tetragonal RuAl3 in P42/mnm by LDA (remark: doubtful: it includes the strain energy of another functional's geometry) => E_f -0.5 eV/atom
Ga2Al6N6AsP in Cm by SevenNet-l3i5 (machine-learned potential) => E_f -0.8 eV/atom
rhombohedral CsLaIn2I6 in R3 by PBEsol => E_f -1.2 eV/atom
Ta4Ir in I4/m by BEEF-vdW (remark: doubtful: it includes the strain energy of another functional's geometry) => E_f -0.3 eV/atom